- amorphous InGaZnO4 (cooled at 270 K/ps), O atom (of a hydroxyl; neighbours Ga at 1.93 Å (which has 4 O), Zn at 2.00 Å (4 O), Ga at 2.29 Å (5 O); H at 0.968 Å; 0.97 Å from the defect) at interstitial H (charge +1; as a hydroxyl; nearest metals Ga at 2.5 Å, Zn at 2.5 Å, Ga at 2.7 Å, Ga at 3.4 Å and In at 3.4 Å), 1 eV broadening, energy scale calibrated to ZnO's measured peak: r2SCAN with half a core hole (remark: such values missed their lab check; a learned potential made the glass) onset of the O K-edge absorption (where the cross-section reaches 0.25 Mb) 534.59 eV, centroid of the O K-edge absorption (over 528 to 548 eV) 540.33 eV, peak energy of the O K-edge absorption (1st of 3 peaks) 538.4 eV, peak energy of the O K-edge absorption (2nd of 3 peaks) 541.8 eV, peak energy of the O K-edge absorption (3rd of 3 peaks) 547.0 eV